{"formula": "dirubidium monofluorophosphate", "sg": "Pnma", "xc": "r2SCAN", "K0 [GPa]": 29}
{"formula": "PbS3", "sg": "Aea2", "xc": "HSE06", "theoretical VBM–CBM gap [eV]": 1.8}
{"formula": "Ba2CdTe3", "sg": "Pnma", "xc": "r2SCAN", "E_f [eV atom⁻¹]": -1.6}
{"formula": "Zn3Ga", "sg": "Pm-3m", "xc": "r2SCAN", "E_f [eV atom⁻¹]": 0.1}
{"formula": "Tc3Os", "sg": "P63/mmc", "xc": "r2SCAN", "E_f [eV atom⁻¹]": -0.1}
{"formula": "Ag2SnTeSe2", "sg": "Cmc21", "xc": "HSE06", "theoretical VBM–CBM gap [eV]": 0.8}
{"formula": "LiAgAl2Se4(101) slab", "sg": "I-4", "xc": "r2SCAN", "specific surface energy [J/m2]": 0.5}
{"formula": "NiGaSn", "sg": "F-43m", "xc": "PBEsol+DMFT at 600 K with a fixed double counting, paramagnetic", "DMFT gap in the paramagnetic phase [eV]": 0.0, "m*/m_band (DMFT)": 1.09, "Sommerfeld coefficient γ per formula unit from DMFT [mJ/(mol K²)]": 2.5, "largest DMFT instantaneous on-site magnetic moment (z component) [μB]": 0.96, "largest PM-state long-lived site magnetic moment along one axis calculated with DMFT [μB]": 0.03}